compound & case & functional & remark & equivalent sphere diameter above which it is more stable than the rutile (P42/mnm) phase (at that phase's density) [nm] \\
\hline
a Wulff-shaped particle of brookite (Pbca) TiO2 & with water at a chemical potential of -1.5 eV from a free molecule's energy at 0 K, from bulk and surface energies alone & LDA on r2SCAN+rVV10 geometries & the same calculation in r2SCAN+rVV10 missed its lab check; probably wrong, as the bulk phases come out in the wrong order & 3.6 \\